Calculated properties

RbCrF6 (R-3), -2.4% biaxial strain in the (0001) plane | GGA-PBEsol | volume 14.8 Å^3/atom
tetragonal InGaAsP (P4̄m2, no. 115) | GGA-PBEsol | volume 24.0 Å^3/atom
SrCoF6 (R-3m), +1.5% uniaxial strain along [1-100] | GGA-PBEsol | net spin moment 0.12 Bohr magnetons per atom
hexagonal Zr₆Zn₂P (P6̄2m, no. 189) | r2SCAN meta-GGA | volume 19.9 Å^3/atom